DFT results

r2SCAN+rVV10 run on (101) surface of α-cristobalite SiO2 with 4.9 Q³ silanols/nm², gain peak (mostly the O-H stretch of hydrogen-bonded OH bonded to Si; the lower in wavenumber of 2 such) in the infrared difference spectrum (after less before, reacting groups only, field normal to the surface, 20 cm-1 line width) of the step O-SiMe3* + ZrCp(NMe2)3 → O-Zr(C5H5)(NMe2)2* + SiMe3(NMe2) (earlier: SiMe3(NMe2) binds at O-H and loses NMe2 as HNMe2), 1.6 nm² surface cell (remark: such values missed their lab check in r2SCAN+rVV10; the product may have lower forms) finished: ω_harm = 2574 cm⁻¹